Computed values

Calculations on a Ti(V) center in Ta2VRu5 (No. 55) (sublattice concentration 1/4) with r2SCAN yield a lattice constant a of 5.353 Å, a lattice constant b of 10.35 Å, a lattice constant c of 4.232 Å, a mean distance from the doped site to its 8 nearest neighbours of 2.598 Å and a change in volume per atom of 0.362 %. With PBEsol, we obtain for Hf2Ti7MnNb2N12 (Imma) (far pair) a density of states within about 0.4 eV of the Fermi level of 0.435 states/eV per atom, a spin polarisation near the Fermi level of 7.22 %, a net spin moment of the cell of 7.755 μB, a largest spin moment on one atom of 3.371 μB and an interaction energy of the pair (negative for attraction) of 0.028 eV. Calculations on a (100) film of SrAu4ZnIn (around 7 Å in thickness) with GAM yield a work function of 4.10 eV. With r²SCAN+SOC, we obtain for a Nb(Hf)^× center (site 3 of 3) in Hf3Nb3TiC7 (No. 8) (42-atom host supercell, chemical potentials taken from the elemental phases) (remark: doubtful: it includes the strain energy of another functional's geometry) a defect formation energy of 0.87 eV.